Simulation summary

HSE06 hybrid DFT predicts that Fe2CoZn (space group P4mm) has a lowest optical phonon at the zone centre (negative if imaginary) of 164.4 cm⁻¹.